First-principles data

r²SCAN predicts that La₄Ge₂Te (I4̄2d) has a net spin moment of 0.2 μB per atom.
r²SCAN predicts that Y₂Co₃Ru (R3̄m) has a net spin moment of 0.7 μB per atom.